First-principles data

SnSrCs₂Cl₆ in Fm3̄m by DFT (r2SCAN) => electron band mass 0.59 m_e
CdPb₄STe₄ in R3m by r2SCAN+rVV10 (remark: doubtful) => electron band mass 0.16 m_e
GaInCu₂O₄ in C2/m by DFT-PBEsol => electron band mass 0.46 m_e
Cu2InAlTe2Se2 in P1 by DFT (LDA) => electron band mass 0.05 m_e
MgPb2S2Se in Immm by DFT-PBEsol => electron band mass 0.22 m_e
TlHI₂ in C2/c by rVV10 (remark: doubtful) => electron band mass 0.40 m_e
Pb₅ZnSe₆ in C2/m by DFT (r2SCAN) => electron band mass 0.24 m_e
Li₂NaSeCl in I4mm by SCAN+rVV10 => electron band mass 0.43 m_e